Compound  Space group  Case  Theory  Remark  Result
K$_3$Na$_3$La$_4$O$_9$  R3m, No. 160  -  r2SCAN meta-GGA  -  formation energy -2.59 eV atom⁻¹
CsSbO$_3$  R$\bar{3}$, No. 148  -  rev-vdW-DF2  -  formation energy -1.64 eV atom⁻¹
Cs$_3$Cd$_2$Cl$_2$F$_5$  I4/mmm, No. 139  -  r2SCAN meta-GGA  -  STH binding energy 0.70 eV; energy of the self-trapped hole level above the valence band maximum 1.80 eV
Pr2YPt2  R-3  interstitial H  r2SCAN meta-GGA  4f moments left out  E$_b$ of one added H atom 0.97 eV; excess volume of the cell with one added H atom over the pristine cell -1.9 Å³; change in total magnetization of the cell upon insertion of one H atom 0.00 μB
NiIn$_2$  R$\bar{3}$m, No. 166  -  r2SCAN meta-GGA  -  average volume per atom 19.2 A^3/atom
NbPt$_2$  Immm, No. 71  -  DFT (PBE)  -  formation energy -0.72 eV atom⁻¹
MoS2: monolayer MoS2 with 2 Ni and 1 Re added, and 1 Mo and 1 S removed, structure 5ef1a2  -  -  r2SCAN meta-GGA  -  E − E$_{initial}$ -0.19 eV
BaY$_3$In$_4$  P4/mmm, No. 123  (001) facet  DFT (PBE)  -  workfunction 1.99 eV
Si: silicon with 1 As added and 2 Si removed, structure f62747  -  -  Ours   (PBEsol)  -  E − E$_{initial}$ -0.69 eV
PrZn$_3$P$_3$  P6$_3$/mmc, No. 194  -  r2SCAN meta-GGA  -  density 5.04 g cm⁻³; ΔE vs. competing phases -19 meV atom⁻¹
CsCu4S3  P4/mmm  -  DFT (PBE)  -  average volume per atom 19.4 A^3/atom
MgAs2O6  P-31m  -  r2SCAN meta-GGA  -  magnetization M 0.00 μB per atom